DFT results

cubic BAs in F-43m; HSE06@PBE; theoretical energy gap: 1.84 eV; vs measured: band gap = 1.81 eV (cubic)
ordered CdS0.75Se0.25 in Pmm2, #25, +0.8% equibiaxial strain in (001); PBEsol; E_strained − E_unstrained: 0.394 meV per atom; ⟨σ_∥⟩ (tension positive): 0.377 GPa
stannite Cu2CdGeSe4, +1.5% (110) biaxial strain, out-of-plane dimension fixed; PBEsol; E_strained − E_unstrained: 4.420 meV per atom; ⟨σ_∥⟩ (tension positive): 2.121 GPa
ScHf2TaO8 in I-4, #82; PBE; theoretical direct gap E_g,dir: 4.078 eV
Sn2Bi2Se5 in Cm, #8; AM05; average volume per atom: 29.0 A^3/atom
In3PSb2 in I4/mmm, #139; LDA; average volume per atom: 24.7 A^3/atom
ordered Mg0.5Hg0.5S in R3m, #160, -1.5% equibiaxial strain in (0001); r2SCAN; ε_⊥ (normal to the (0001) plane): 1.357 %
quartz-type GeO2, uniaxial strain ∥ [11-20]: +1.5%; PW91; theoretical direct gap E_g,dir: 3.178 eV; vs measured: unstrained GeO2 (hexagonal, quartz type, P3121): band gap = 6.6 eV
ZrTa3Nb4N8 in P3m1, -0.75% biaxial strain in the (0001) plane; PBE; N(E) within ~0.4 eV of E_F: 0.232 states/eV per atom; E_strained − E_unstrained: 2.852 meV per atom; ⟨σ_∥⟩ (tension positive): -5.410 GPa
ordered Si0.5Ge0.5 in P3m1, #156; SevenNet-l3i5 (machine-learned potential); C44: 36.61 GPa
FeNi2Pt in Pmmm, #47; PET-OMat-S (machine-learned potential); lowest ω_opt(Γ) (< 0 if imaginary): 113.2 cm^-1
SrFeCO2 in P4/mmm, #123, +2.4% (100) biaxial strain, out-of-plane dimension fixed; PBEsol; N(E) within ~0.2 eV of E_F: 0.388 states/eV per atom; spin polarization P close to the Fermi level: -8.08 %; largest single-site spin moment (m_max): 2.177 μB; ⟨σ_∥⟩ (tension positive): 7.805 GPa
Sc5AlN6 in P2/m, -2% uniaxial strain along [001]; PBEsol; longest N bond length in the first coordination shell: 2.243 Å; mean ε_trans: 0.384 %
ordered Ta0.5Nb0.5O2 in P21/c, #14, -1.5% equibiaxial strain in (010); r2SCAN; average volume per atom: 11.6 A^3/atom
SnPbGe2 in R3m, #160; PBE; average volume per atom: 31.9 A^3/atom
RuPtAgAl in F-43m, #216; PBEsol; lowest ω_opt(Γ) (< 0 if imaginary): 137.3 cm^-1
Mn5Cu3 in I4/mmm, #139; PBEsol (remark: not the ground state; doubtful); average volume per atom: 11.4 A^3/atom
TiPtSiGe in Pmc21; PBEsol (remark: doubtful: it relaxed to a cell whose proportions differ from the given one's by over 8%); average volume per atom: 15.5 A^3/atom
CrI2 in P21, #4, +4.5% (010) biaxial strain, out-of-plane dimension fixed; HSE06; magnetization M: 0.00 μB per atom
Hf3C2 in P63/mmc; r2SCAN; N(E) within ~0.2 eV of E_F: 0.237 states/eV per atom
ScSb in Fm-3m, #225, lattice parameters set to ScAs values; RPBE; N(E) within ~0.2 eV of E_F: 0.175 states/eV per atom; average Fermi velocity: 7.844 10⁵ m/s
Al3GaP4 in Cm, +3.6% uniaxial strain along [010], other dimensions held; PBEsol; lowest ω_opt(Γ) (< 0 if imaginary): 92.11 cm^-1; orientationally averaged electronic relative permittivity ε_r,∞: 9.067; n_avg (long-wavelength limit, mean over directions): 3.011
Zn2Sc2O5 in P63/mmc, #194, -2.25% equibiaxial strain in (11-20); MACE-MPA-0 (machine-learned potential); E_strained − E_unstrained: 7.476 meV per atom; ⟨σ_∥⟩ (tension positive): -4.234 GPa
Sr2TiSnO6 in Fm-3m, -1% biaxial strain in the (001) plane; optB88-vdW; theoretical direct gap E_g,dir: 3.236 eV
rock salt InSb, uniaxial strain ∥ [111]: +1%; PET-MAD-S 1.6 (machine-learned potential); lowest ω_opt(Γ) (< 0 if imaginary): 96.30 cm^-1
CoNi3Si8 in R-3m, #166, strained +2.25% in shear between [1-100] and [11-20]; LDA; N(E) within ~0.4 eV of E_F: 0.206 states/eV per atom; E_strained − E_unstrained: 1.686 meV per atom; stress in shear: 1.955 GPa
Cd2ZrSnO6 in P4/mmm, #123; MACE-MPA-0 (machine-learned potential) (remark: without LO-TO splitting); highest-frequency Γ mode without LO–TO splitting: 758 cm^-1
ordered Na2S0.5Se0.5 in P4/mmm, #123; r²SCAN+D3(BJ) (remark: without LO-TO splitting); highest-frequency Γ mode without LO–TO splitting: 252 cm^-1
Cd2Pd in I4/mmm, #139; rev-vdW-DF2; volumetric mass density: 9.930 g/cm^3; average nearest-neighbor distance: 2.812 Å; cell parameter a: 3.237 Å; unit-cell parameter c: 10.57 Å; Cd-site bond length averaged over the 4 nearest neighbours: 2.812 Å
Cu2In2Se3S in C2, +0.8% uniaxial strain along [010]; SevenNet-l3i5+D3(BJ) (machine-learned potential); average volume per atom: 23.5 A^3/atom
CuNiSe2 in P3m1, #156, +2% equibiaxial strain in (0001); r2SCAN; N(E) within ~0.4 eV of E_F: 0.563 states/eV per atom; E_strained − E_unstrained: 7.164 meV per atom; ⟨σ_∥⟩ (tension positive): 3.256 GPa
Pd2Co3 in I4/mmm; PBE; average volume per atom: 12.8 A^3/atom